Computed values

hexagonal Ca-Pt-Ga compound CaPtGa (space group P-6m2, no. 187), (11-20) surface plane, 4.3 Å film / HISS / calculated Eg 0.00 eV
hcp Al (space group P63/mmc, no. 194) / r²SCAN / N(E) within ~0.4 eV of EF 0.389 states/eV per atom